Calculated properties

YHfNO2 (space group I212121) by DFT-r2SCAN (remark: doubtful: two programs disagree under PBEsol) => formation energy -3.08 eV/atom
ordered Sr0.5Ca0.5LiSn (space group P-3m1, no. 164) by DFT (LDA) => calculated band gap 0.00 eV
CdI2-type SiS2 (space group P-3m1), +3% biaxial strain in the (0001) plane by HSE06+D3 => calculated band gap 2.17 eV
ordered Hg0.5Zn0.5Se0.5S0.5 (space group Cc, no. 9), +2.4% uniaxial strain along [010] by Stillinger-Weber (force field) => volume 24.1 Å³/atom
SrNiSn2Si (space group I4mm) by DFT-PBEsol => elastic constant C33 124.6 GPa, elastic constant C44 43.32 GPa, Poisson's ratio (Hill average) 0.277, longitudinal speed of sound in a polycrystal 4.464 km/s, transverse speed of sound in a polycrystal 2.478 km/s, elastic Debye temperature 295.9 K
Sr2IrZn (space group R3m) by DFT (LDA) (remark: doubtful) => mean Fermi velocity 4.264 10⁵ m/s
Zn2STe (space group P3m1), -1.2% biaxial strain in the (11-20) plane by Stillinger-Weber (force field) (remark: without LO-TO splitting) => highest zone-center phonon frequency 448 cm-1
Al3BN2P2 (space group Cm, no. 8) by optB88-vdW (remark: doubtful: it includes the strain energy of another functional's geometry) => formation energy -0.85 eV/atom
RbAgCaH4 (space group I4mm), on the lattice of RbKCaH4 by DFT-PBEsol (remark: without LO-TO splitting) => highest zone-center phonon frequency 1476 cm-1
Zn2CdTeO6 (space group R3) by PBEsol+D3 => volume 11.4 Å³/atom
ordered In0.2Al0.8Sb0.2As0.8 (space group Imm2, no. 44), +1.5% biaxial strain in the (001) plane, other dimensions held by DFT-PBEsol => energy relative to the unstrained cell 4.928 meV/atom, mean in-plane stress, positive in tension 2.036 GPa
CdZnGeSe4 (space group I-4) by PET-MAD-S 1.6+D3(BJ) (machine-learned potential) => elastic constant C44 23.12 GPa, Poisson's ratio (Hill average) 0.290, longitudinal speed of sound in a polycrystal 3.573 km/s, transverse speed of sound in a polycrystal 1.942 km/s, elastic Debye temperature 220.4 K
Al4BNSb4 (space group R3m) by DFT-PBEsol => density of states within about 0.2 eV of the Fermi level 0.194 states/eV per atom
Mo3Ti (space group Fm-3m, no. 225) by PBEsol+SOC => volume 15.2 Å³/atom
BrCa2ClH2O2 (space group P3m1, no. 156) by PET-MAD-S 1.6 (machine-learned potential) => volume 16.6 Å³/atom
TiAgB (space group Cmcm), -2.4% biaxial strain in the (100) plane by PBEsol+DMFT => calculated band gap 0.00 eV
BiSeO (space group I4/mmm) by DFT (LDA) (remark: without LO-TO splitting) => highest zone-center phonon frequency 407 cm-1
AsBiIn2 (space group I-42d, no. 122) by WC => formation energy -0.06 eV/atom
CaHf2O7Zr (space group C2, no. 5), +2% biaxial strain in the (001) plane, other dimensions held by r2SCAN+rVV10 => calculated smallest direct gap 5.000 eV
AsSb3 (space group R-3m, no. 166) by DFT-HSE06 => lowest optical phonon at the zone centre (negative if imaginary) 49.49 cm⁻¹
ordered As2Te2Se0.5S0.5 (space group P2/m, no. 10) by r2SCAN+D3(BJ) (remark: doubtful) => hole mass (harmonic mean over directions) 0.293 m_e
AsMgPSi (space group I212121, no. 24) by DFT-PBEsol => transverse speed of sound in a polycrystal 3.129 km/s, elastic Debye temperature 372.3 K
Au2MgSi2Sr (space group P-3m1, no. 164) by TM => calculated band gap 0.00 eV
Au2CaSi2 (space group I4/mmm, no. 139) by DFT-PBEsol (remark: without LO-TO splitting) => highest zone-center phonon frequency 447 cm-1
LaMoN3 (space group Pmc21, no. 26) by DFT-PBEsol (remark: without LO-TO splitting) => highest zone-center phonon frequency 913 cm-1
ordered AlSCl0.5Br0.5 (space group Cm, no. 8), +2.4% biaxial strain in the (010) plane by rVV10 (remark: without LO-TO splitting) => highest zone-center phonon frequency 536 cm-1
Cu2GeMgTe4 (space group I-42m, no. 121), at 6 GPa by PET-OMat-S (machine-learned potential) => volume 26.3 Å³/atom
GeSb4Se7 (space group P-3m1, no. 164) by HISS => calculated smallest direct gap 0.492 eV
Pd5PtAg2 (space group P2/m) by PET-OMat-S (machine-learned potential) => formation energy -0.04 eV/atom
BaCaGaPd (space group R3m, no. 160) by DFT-HSE06 (remark: doubtful: it includes the strain energy of another functional's geometry) => formation energy -0.58 eV/atom
lanthanum yttriate (space group P3m1, no. 156), 1 + 1 superlattice by PET-OMat-S (machine-learned potential) => mean lattice thermal conductivity at 300 K 3.701 W/(m K), lattice thermal conductivity across the c axis at 300 K 3.658 W/(m K), lattice thermal conductivity along the c axis at 300 K 3.787 W/(m K), mean lattice thermal conductivity at 300 K with a single isotope of each element 3.701 W/(m K)
GeNi2Sc2 (space group Immm, no. 71), +3% biaxial strain in the (010) plane by DFT-HSE06 => density of states within about 0.2 eV of the Fermi level 0.430 states/eV per atom, energy relative to the unstrained cell 19.23 meV/atom, mean in-plane stress, positive in tension 6.378 GPa